Calculated properties

1. HfTiSi2C4 in P3m1: HSE calculated energy gap 1.74 eV